Task: estimate the DFT-PBEsol result for tetragonal LaCdSi (space group No. 109) (in the LaAgSi lattice).
Answer: density of states within about 0.2 eV of the Fermi level 0.663 states/eV per atom

Q: What does MVS give for tetragonal Ti₃RhCo₂ (space group No. 123)?
A: The density of states within about 0.2 eV of the Fermi level is 0.899 states/eV per atom, the spin polarisation near the Fermi level is 35.10 % and the largest spin moment on one atom is 1.358 μB.

Task: estimate the r²SCAN+SOC result for Ru3Zn (space group P4/mmm) (on the lattice of Co3Zn).
Answer: density of states within about 0.2 eV of the Fermi level 0.830 states/eV per atom

Task: estimate the DFT (r2SCAN) result for orthorhombic Nb₂PtAl₃ (space group No. 65) ((001) biaxial strain, ε = +2%).
Answer: density of states within about 0.2 eV of the Fermi level 0.399 states/eV per atom, energy relative to the unstrained cell 8.338 meV/atom and mean in-plane stress, positive in tension 3.661 GPa

Q: What does vdW-DF-C09 give for Pt2Mo-type MoNi2 (space group Immm)?
A: The density of states within about 0.2 eV of the Fermi level is 0.720 states/eV per atom and the mean Fermi velocity is 3.818 10⁵ m/s.

Task: estimate the vdW-DF-cx result for hexagonal Ni₃InSn₂ (space group No. 191) ((0001) biaxial strain, ε = +1.5%).
Answer: density of states within about 0.2 eV of the Fermi level 0.400 states/eV per atom, energy relative to the unstrained cell 5.605 meV/atom and mean in-plane stress, positive in tension 3.528 GPa

Q: What does r²SCAN-L give for TiPtGe (space group P-62m)?
A: The density of states within about 0.2 eV of the Fermi level is 0.566 states/eV per atom.

Task: estimate the DFT-PBEsol result for tetragonal Ir₂PdAl₃ (space group No. 123).
Answer: density of states within about 0.2 eV of the Fermi level 0.187 states/eV per atom, shear modulus (Hill average) 103.0 GPa, Young's modulus (Hill average) 266.3 GPa, elastic constant C11 394.7 GPa, elastic constant C12 107.7 GPa and elastic constant C13 170.6 GPa

Q: What does r²SCAN+D3(BJ) give for hexagonal SrAuSi (space group No. 194)?
A: The density of states within about 0.2 eV of the Fermi level is 0.627 states/eV per atom.

Q: What does hybrid DFT (HSE06) give for rhombohedral Ge₉C (space group No. 160) (in the Si₉C lattice)?
A: The density of states within about 0.2 eV of the Fermi level is 0.042 states/eV per atom.

Task: estimate the SCAN+rVV10 result for hexagonal Zr₄InSiC₂ (space group No. 187).
Answer: density of states within about 0.2 eV of the Fermi level 0.338 states/eV per atom

Q: What does DFT (r2SCAN) give for monoclinic HfZr₃Al₄ (space group No. 8)?
A: The density of states within about 0.2 eV of the Fermi level is 0.577 states/eV per atom.

Q: What does WC give for RuSn2 (space group I4/mcm) (-2% biaxial strain in the (110) plane)?
A: The density of states within about 0.2 eV of the Fermi level is 0.688 states/eV per atom.

Q: What does WC+SOC give for tetragonal YC₂ ((001) biaxial strain, ε = +2%)?
A: The density of states within about 0.2 eV of the Fermi level is 0.266 states/eV per atom and the mean Fermi velocity is 9.099 10⁵ m/s.

Task: estimate the r²SCAN+D3(BJ) result for α-Sn (space group No. 227) ((001) biaxial strain, ε = +1.5%).
Answer: density of states within about 0.2 eV of the Fermi level 0.033 states/eV per atom, energy relative to the unstrained cell 3.168 meV/atom and mean in-plane stress, positive in tension 0.996 GPa

Q: What does MS2 give for tetragonal MgPdZn₂ (space group No. 123)?
A: The density of states within about 0.2 eV of the Fermi level is 0.291 states/eV per atom and the mean Fermi velocity is 10.90 10⁵ m/s.

Task: estimate the LAK result for hexagonal TiAs (space group No. 194).
Answer: density of states within about 0.2 eV of the Fermi level 0.467 states/eV per atom

Q: What does r²SCAN+SOC give for Ba2PtAl2 (space group R-3m)?
A: The density of states within about 0.2 eV of the Fermi level is 0.992 states/eV per atom.

Task: estimate the WC result for tetragonal NbW₂Ir₃ (space group No. 123).
Answer: density of states within about 0.2 eV of the Fermi level 0.620 states/eV per atom

Task: estimate the vdW-DF-cx result for CuHf2Bi3 (space group P-4m2).
Answer: density of states within about 0.2 eV of the Fermi level 0.587 states/eV per atom, shear modulus (Hill average) 36.68 GPa, Young's modulus (Hill average) 97.05 GPa, elastic constant C11 119.7 GPa, elastic constant C12 92.00 GPa and elastic constant C13 61.79 GPa

Q: What does SCAN give for tetragonal PtLiZn (space group No. 107)?
A: The density of states within about 0.2 eV of the Fermi level is 0.213 states/eV per atom and the mean Fermi velocity is 8.723 10⁵ m/s.

Q: What does DFT (r2SCAN) give for tetragonal CuO (space group No. 131)?
A: The density of states within about 0.2 eV of the Fermi level is 0.541 states/eV per atom, the mean Fermi velocity is 3.053 10⁵ m/s, the Drude plasma energy (mean over directions) is 3.678 eV, the Drude plasma energy (in the basal plane) is 3.072 eV, the Drude plasma energy (along c) is 4.659 eV and the resistivity times mean free path, ρλ (mean over directions) is 12.05 10⁻¹⁶ Ω m².

Task: estimate the vdW-DF-cx result for tetragonal PtAg₂Cu₄ (space group No. 139).
Answer: density of states within about 0.2 eV of the Fermi level 0.321 states/eV per atom

Task: estimate the DFT-PBEsol result for tetragonal TaAgZnIn (space group No. 99) (in the ZrAgZnIn lattice).
Answer: density of states within about 0.2 eV of the Fermi level 0.352 states/eV per atom and mean Fermi velocity 5.044 10⁵ m/s